Task: estimate the PBEsol result for La2O2Se [P-3m1] (remark: doubtful).
Answer: conduction-band effective mass 0.85 m₀

Q: What does PBE give for ordered Mg0.5Zn0.5Se [R3m]?
A: The conduction-band effective mass is 0.13 m₀.

Task: estimate the PBEsol result for cubic ZnS (+1.6% biaxial strain in the (001) plane).
Answer: conduction-band effective mass 0.17 m₀
In experiments on unstrained ZnS (cubic, F-43m), the electron mass is 0.34 m_e.

Task: estimate the GLLB-SC result for cubic CdF2 (at 5 GPa).
Answer: conduction-band effective mass 0.47 m₀
As measured, CdF2 (Fm-3m) at ambient pressure has an electron mass of 0.4 m_e.

Task: estimate the GLLB-SC result for AlB2N3 [I-4m2] (-0.5% biaxial strain in the (100) plane) (remark: doubtful).
Answer: conduction-band effective mass 0.45 m₀

Task: estimate the LDA result for Sc2InN3 [I4/mmm] (-0.75% biaxial strain in the (001) plane) (remark: doubtful).
Answer: conduction-band effective mass 0.26 m₀

Q: What does PBE give for CaZn2O3 [I4/mmm]?
A: The conduction-band effective mass is 0.20 m₀.

Task: estimate the GFN1-xTB (tight binding) result for cubic BAs (+2.4% biaxial strain in the (111) plane, other dimensions held).
Answer: conduction-band effective mass 0.37 m₀

Task: estimate the WC result for ordered Sc0.5Al0.5N [P4/mmm].
Answer: conduction-band effective mass 0.21 m₀

Task: estimate the r2SCAN result for SrMg2N2 [P-3m1] (remark: doubtful).
Answer: conduction-band effective mass 0.23 m₀

Q: What does r2SCAN give for CdTe (-3% uniaxial strain along [001])?
A: The conduction-band effective mass is 0.09 m₀.
Measurements on unstrained CdTe (zincblende, F-43m) find an electron mass of 0.1 m_e.

Task: estimate the TPSS result for AlBN2 [P-4m2].
Answer: conduction-band effective mass 0.41 m₀

Task: estimate the WC result for zinc-blende Si0.5Ge0.5 (-1.5% biaxial strain in the (001) plane, other dimensions held).
Answer: conduction-band effective mass 0.26 m₀

Q: What does revPBE give for CaZn2As2 [P-3m1]?
A: The conduction-band effective mass is 0.21 m₀.

Task: estimate the PBE+SOC result for HfSiC2 [R3m] (remark: doubtful).
Answer: conduction-band effective mass 0.60 m₀

Q: What does RPBE give for rhombohedral KNbO3 [R3m] (-2.25% biaxial strain in the (0001) plane)?
A: The conduction-band effective mass is 1.02 m₀.